Computed values

- MnP-type MoAs in No. 62, r2SCAN structure, axes b < a < c: LAK + Boltzmann transport with a constant mean free path (remark: the same calculation in r2SCAN missed its lab check) ordinary Hall coefficient for B ∥ a and ω_cτ ≪ 1 at 295 K (R_H < 0 for electrons) -5.55 ×10⁻¹⁰ m³/C, initial slope dρ_H/dB of the ordinary Hall resistivity for B ∥ b at 295 K (negative if electron-like) -7.70 ×10⁻¹⁰ m³/C, low-field ordinary Hall coeff. (295 K, B ∥ c, n-type negative) 1.91 ×10⁻¹⁰ m³/C, direction-averaged initial slope dρ_H/dB of the ordinary Hall resistivity at 295 K (negative if electron-like) -3.78 ×10⁻¹⁰ m³/C
- Sn3AuBa in No. 107, r2SCAN structure: PBEsol + Boltzmann transport with a constant relaxation time (remark: the same calculation in r2SCAN missed its lab check on Hall coefficients for a constant mean free path; so anisotropic that a polycrystal's value can lie far from the mean) ordinary Hall coefficient for B ∥ a and ω_cτ ≪ 1 at 295 K (R_H < 0 for electrons) 8.75 ×10⁻¹⁰ m³/C, low-field ordinary Hall coeff. (295 K, B ∥ c, n-type negative) 7.32 ×10⁻¹⁰ m³/C, direction-averaged initial slope dρ_H/dB of the ordinary Hall resistivity at 295 K (negative if electron-like) 8.28 ×10⁻¹⁰ m³/C
- Al2La2I in No. 194, r2SCAN structure: LAK + Boltzmann transport with a constant relaxation time (remark: the same calculation in r2SCAN missed its lab check on Hall coefficients for a constant mean free path; without dispersion, so weakly bound layers or chains may lie too far apart; the mean Hall coefficient's sign depends on the scattering that is assumed; so anisotropic that a polycrystal's value can lie far from the mean) ordinary Hall coefficient for B ∥ a and ω_cτ ≪ 1 at 295 K (R_H < 0 for electrons) 0.718 ×10⁻¹⁰ m³/C, low-field ordinary Hall coeff. (295 K, B ∥ c, n-type negative) -3.42 ×10⁻¹⁰ m³/C, direction-averaged initial slope dρ_H/dB of the ordinary Hall resistivity at 295 K (negative if electron-like) -0.662 ×10⁻¹⁰ m³/C
- orthorhombic Y3Ge5, r2SCAN structure, axes a < c < b: LAK + Boltzmann transport with a constant mean free path (remark: the same calculation in r2SCAN missed its lab check; a component's sign depends on the scattering that is assumed; so anisotropic that a polycrystal's value can lie far from the mean) ordinary Hall coefficient for B ∥ a and ω_cτ ≪ 1 at 295 K (R_H < 0 for electrons) 7.24 ×10⁻¹⁰ m³/C, initial slope dρ_H/dB of the ordinary Hall resistivity for B ∥ b at 295 K (negative if electron-like) 9.53 ×10⁻¹⁰ m³/C, low-field ordinary Hall coeff. (295 K, B ∥ c, n-type negative) 1.54 ×10⁻¹⁰ m³/C, direction-averaged initial slope dρ_H/dB of the ordinary Hall resistivity at 295 K (negative if electron-like) 6.11 ×10⁻¹⁰ m³/C
- Zr3Al2 in P42/mnm, r2SCAN structure: PBEsol + Boltzmann transport with a constant relaxation time (remark: the same calculation in r2SCAN missed its lab check on Hall coefficients for a constant mean free path; so anisotropic that a polycrystal's value can lie far from the mean) ordinary Hall coefficient for B ∥ a and ω_cτ ≪ 1 at 295 K (R_H < 0 for electrons) 1.71 ×10⁻¹⁰ m³/C, low-field ordinary Hall coeff. (295 K, B ∥ c, n-type negative) 3.44 ×10⁻¹⁰ m³/C, direction-averaged initial slope dρ_H/dB of the ordinary Hall resistivity at 295 K (negative if electron-like) 2.28 ×10⁻¹⁰ m³/C
- Heusler AlHfCu2, r2SCAN structure: HSE06 + Boltzmann transport with a constant relaxation time (remark: the same calculation in r2SCAN missed its lab check on Hall coefficients for a constant mean free path) ordinary R_H (295 K, B → 0) -2.07 ×10⁻¹⁰ m³/C
- PbMgCa in No. 62, r2SCAN structure, axes b < a < c: HSE06 + Boltzmann transport with a constant mean free path (remark: the same calculation in r2SCAN missed its lab check; its Fermi surface is small, so slight doping could change this greatly) ordinary Hall coefficient for B ∥ a and ω_cτ ≪ 1 at 295 K (R_H < 0 for electrons) -1280 ×10⁻¹⁰ m³/C, initial slope dρ_H/dB of the ordinary Hall resistivity for B ∥ b at 295 K (negative if electron-like) 772 ×10⁻¹⁰ m³/C, low-field ordinary Hall coeff. (295 K, B ∥ c, n-type negative) 519 ×10⁻¹⁰ m³/C, direction-averaged initial slope dρ_H/dB of the ordinary Hall resistivity at 295 K (negative if electron-like) 3.26 ×10⁻¹⁰ m³/C
- Cd3Y in No. 225, r2SCAN structure: HSE06 + Boltzmann transport with a constant relaxation time (remark: the same calculation in r2SCAN missed its lab check on Hall coefficients for a constant mean free path) ordinary R_H (295 K, B → 0) -3.94 ×10⁻¹⁰ m³/C